DFT results

HfSiO4 in No. 141, P-on-Hf substitution (PHf), at the chemical-potential limit giving the lowest formation energy, Δμ(P) = 0 eV, Δμ(Hf) = -4.76 eV (elemental references) by r²SCAN with HSE06 band edges (remark: not checked against measurements) → formation energy (charge +1, Fermi level at VBM) 3.60 eV, formation energy (charge 0, Fermi level at VBM) 6.36 eV, formation energy (charge -1, Fermi level at VBM) 8.96 eV, formation energy (charge -2, Fermi level at VBM) 15.03 eV, formation energy (charge -3, Fermi level at VBM) 21.38 eV, formation energy ΔE_f with the Fermi level at the center of the bandgap 5.34 eV
gas-phase dissociative electron attachment e⁻ + CdMe2 → CdMe⁻ + CH3 by PBE0-D3(BJ)//ωB97X-D3(BJ) (remark: not checked against measurements) → thermochemical onset at 0 K 1.71 eV
amorphous SiO2 surface with an OH density of 4.1 nm⁻², reaction O-[C5H13O2Si]* + MoO2Cl2 → O-MoOCl2(O[C5H13O2Si])* at a full inhibitor layer of trimethoxy(propyl)silane (bound by Si(nPr)(OMe)3 + H* → SiC5H13O2* + CH4O; 2.8 per nm²), less one molecule per cell,, simulation cell cross-section 1.45 nm² by r²SCAN+rVV10 (remark: not checked against measurements; from a constrained structure, not a true saddle; one patch of a glass that a learned potential made; the slab has a lower form; the true top may be higher) → E_TS − E(separated reactants) 0.44 eV, activation energy E_a referenced to the adsorbed state 1.27 eV
alpha-AlF3, interstitial Cu (Cu_i) by DD-RSH-CAM → nearest-neighbor Cu-F distance (charge state +3) 1.86 Å, nearest-neighbor Cu-F distance (charge state +2) 1.95 Å, nearest-neighbor Cu-F distance (charge state +1) 2.16 Å, nearest-neighbor Cu-F distance (charge state 0) 2.35 Å, nearest-neighbor Cu-F distance (charge state -1) 2.36 Å
bare C54 TiSi2(001) surface, HfCl4 adsorbed on a full inhibitor layer of trimethoxy(propyl)silane (bound by Si(nPr)(OMe)3 → SiC5H13O2* + CH3O*; 1.3 per nm²), less one molecule per cell,, simulation cell cross-section 1.57 nm² by transition-state theory on rev-vdW-DF2//r²SCAN+rVV10 (remark: not checked against measurements; the slab has a lower form; with estimated vibrations) → Arrhenius activation energy E_a,des for desorption of the intact molecule, T = 250 °C 3.54 eV, log10 of the rate constant for non-dissociative desorption in s⁻¹ at 150 °C -24.5, log10 of the rate constant for non-dissociative desorption in s⁻¹ at 250 °C -16.4, log10 of the rate constant for non-dissociative desorption in s⁻¹ at 350 °C -11.0
an extra C atom in amorphous Ta36Si14N50, in one cell, at the highest saddle of the easiest endless path, with nearby atoms N 1.42, Si 1.83, Ta 2.10, Ta 2.11, Ta 2.26 Å away by r2SCAN (remark: a learned potential made the glass) → AIM charge of C -1.15 e, rough estimate of the partial volume of carbon 9.4 Å³, Δr_max over all host atoms (found for Si) 0.85 Å
wurtzite GaN in No. 186, B-on-Ga substitution complexed with the Ga vacancy (BGa–VGa), defect charge -2, electron spin 1/2, point symmetry ~C1 by r²SCAN on HSE06 geometries → spin population summed over all B atoms -0.01 electrons, spin population summed over all Ga atoms -0.01 electrons, spin population summed over all N atoms 1.02 electrons
Si(100)-(2×1), with one NH2 and one H on each dimer, and every NH2 on the same side of the row, C atom (in C2H4O2; bonded to 2 O and C, and to Si of the surface) of reacted acetic acid (inserted into a surface Si-Si bond), coverage 0.85 per nm² by HSE06 ΔSCF on r²SCAN+rVV10 geometries (remark: not checked against measurements; other products may be lower) → C 1s binding energy shift relative to C bonded to 2 O and C in gas-phase AcOH -4.02 eV
Ru(0001), with a quarter layer of O in hcp hollows (2×2), Si atom (in Cl2Si; bonded to 2 Cl, and to O and Ru of the surface) of reacted SiHCl3 (split into Cl2Si (on O and Ru), H (on Ru) and Cl (on Ru)), coverage 0.99 per nm² by RPBE ΔSCF on r²SCAN+rVV10 geometries (remark: not checked against measurements; other products may be lower) → shift in silicon 2p3/2 binding energy, after addition of the substrate's work function before adsorption, from that of silicon bonded to H and 3 Cl in SiHCl3 vapour -3.67 eV
reaction SiH3OCH(CH2N(CH3)2)(CH3)* → SiH2OCH(CH2N(CH3)2)(CH3)* + H* on Ni/Si-terminated NiSi(010) (axes b < a < c) by r²SCAN+rVV10//rev-vdW-DF2 (remark: the same calculation in rev-vdW-DF2 missed its lab check; it probably has a faster way to split) → E_a from the adsorbed reactant 0.07 eV, TS energy vs. gas-phase reactant -1.95 eV
β-phase Si3N4(0001) with surface group densities of 6.0 nm⁻² (NH2) and 6.0 nm⁻² (NH), reaction N-H* + CoCp2 → N-Co(C5H5)* + CpH (first ligand exchange), periodic surface cell, 1.50 nm² by rev-vdW-DF2//r²SCAN+rVV10 (remark: not checked against measurements) → adsorption energy of the reactant before it reacts (negative values mean binding) -0.46 eV, pre-desorption reaction energy, from separated reactants to adsorbed products 1.18 eV
the first intermediate in the aqueous cleavage of the Ge-Ge bond of GeH3-GeH3 (a cluster model of germanium) by F⁻, 3 further explicit waters, etchant at 1 mol/L, direct path with no adduct; at this point: with the bond broken and a new group on the center by B3LYP-D4/C-PCM → Ge–Ge distance to the leaving group 3.572 Å, interatomic distance between Ge and F in the new bond 1.869 Å, angle between the newly bound group and the leaving group at the reaction center 163 °